DFT results

r2SCAN predicts that intermetallic Ca$_{6}$Ni$_{3}$Pd$_{2}$Rh in Immm has a theoretical density of 5.002 g/cc, a mean nearest-neighbour (NN) spacing of 2.953 angstrom, an average nearest-neighbor distance around Pd (CN = 8) of 2.986 angstrom and an average nearest-neighbor distance around Rh (CN = 8) of 2.951 angstrom.
LDA predicts that ZrTeS$_{4}$ in C2/m has a hole eff. mass (directional harmonic avg.) of 0.194 m_0.
r2SCAN predicts that magnesium tin fluoride (MgSnF$_{6}$) in C2/m (remark: doubtful) has a hole eff. mass (directional harmonic avg.) of 3.665 m_0.
PET-OMat-S (machine-learned potential) predicts that Zr2Ru3Sn in P-3m1 has an atomic volume of 17.1 A^3/atom.